a-InGaZnO4 at a low density of 5.24 g/cm³, Ga atom (bonded to 4 O at 1.82 to 1.86 Å), pristine structure from quench run 7 / r²SCAN (remark: such values missed their lab check; a learned potential made the glass) / nuclear quadrupole coupling constant C_Q of ⁷¹Ga -13.8 MHz / asymmetry parameter η of the electric field gradient tensor 0.64